Calculated properties

Formula	Symmetry	Case	experiment	Theory	Remark	Electron band mass [m₀]
baddeleyite-type hafnium oxide	-	+1.2% biaxial strain in the (001) plane	-	GGA-PBE	-	1.39
titanium orthosilicate	P2	-	-	GGA-PBE	doubtful	5.71
Sn2GeSiO8	P2/m	-	-	r2SCAN+D3(BJ)	-	0.27
Zn5S4Se	R3m	at 3 GPa	-	PBE+D4	-	0.17
cubic gallium nitride	-	at 3 GPa	GaN (zincblende, F-43m) at ambient pressure: electron mass 0.15 m_e	MS2	-	0.14
MoSSe	P-6m2	-1.5% uniaxial strain along [11-20], other dimensions held	-	GFN1-xTB (tight binding)	-	0.82
GaSBr	Pmmn	-	-	LDA	doubtful	0.62
Cu2ScAlO4	C2/m	-	-	LDA	-	0.72
Al2B2N3P	Pmm2	at 0.5 GPa	-	rev-vdW-DF2	-	0.45
SnGa2Cd3O8	Cm	-	-	PBE+D3(BJ)	-	0.16
Ta2LiRbO6	Pmm2	+2% uniaxial strain along [100]	-	GGA-PBEsol	-	0.48
WMo3O12	-	sheet, +1% biaxial strain in its plane	-	GGA-PBE	-	0.75
zinc blende germanium carbide	-	-2.25% biaxial strain in the (110) plane, other dimensions held	-	LDA	-	0.32
Ba2TiPbO6	Amm2	+3.6% biaxial strain in the (100) plane, other dimensions held	-	GGA-PBE	doubtful	1.02
CdZn2Se3	P3m1	+1.5% uniaxial strain along [11-20]	-	GGA-PBE	-	0.08
Janus SnSSe	-	+0.75% biaxial strain in the (0001) plane	-	LDA	-	0.28